{"formula": "FeCoNiPt", "sg": "Pmmm", "xc": "AM05", "remark": "doubtful: it includes the strain energy of another functional's geometry", "mixing energy relative to FeCoNi2 and FeCoPt2 in the P4/mmm structure [meV atom⁻¹]": -16.18}